DFT results

Au at the Σ17 (410)[001] symmetric tilt grain boundary in fcc Cu (one solute atom per 0.79 nm²) was studied in r2SCAN meta-GGA (remark: this method missed its lab check), where its energy change on moving the solute from a substitutional site in bulk Cu to the most stable segregation site equals -0.75 eV.